We ran HSE06 on neutral lutetium on the strontium site in SrLu2O4 [#63] (28-atom supercell, elemental reference states) (remark: doubtful: it includes the strain energy of another functional's geometry) and found that its formation enthalpy is 0.80 eV.

When a neutral vacant tantalum site (next to 6 Ge, 7 Ta and 1 V) in Ta9VGe6 [#38] (32-atom supercell, elemental reference states) is calculated with PET-OMat-S (machine-learned potential), the formation enthalpy is 0.57 eV.

We ran LDA on a neutral vacant silicon site (9-fold site) in Co6ZrSi4 [#187] (33-atom supercell, elemental reference states) (remark: doubtful: it includes the strain energy of another functional's geometry) and found that its formation enthalpy is 4.89 eV.

When a neutral Zn vacancy in ZnGaBi [F-43m] (24-atom cell, from the pure elements) is calculated with r2SCAN+SOC (remark: doubtful), the formation enthalpy is -0.22 eV.

We ran PBEsol on a neutral Nb vacancy (15-fold site) in Nb6CP2 [C2/m] (27-atom cell, from the pure elements) and found that its formation enthalpy is 3.18 eV.

We ran r²SCAN on a neutral vacant platinum site (site 3 of 5) in NbMnPt14 [#123] (32-atom supercell, elemental reference states) and found that its formation enthalpy is 1.80 eV.

When a neutral hydrogen interstitial defect in Pb2Cd2SnSe5 [#12] (30-atom supercell, elemental reference states) is calculated with r²SCAN, the formation enthalpy is 1.51 eV.

We ran rVV10 on neutral selenium on the gallium site (site 3 of 3) in In5Ga3TeSe7 [#6] (32-atom supercell, elemental reference states) and found that its formation enthalpy is 1.96 eV.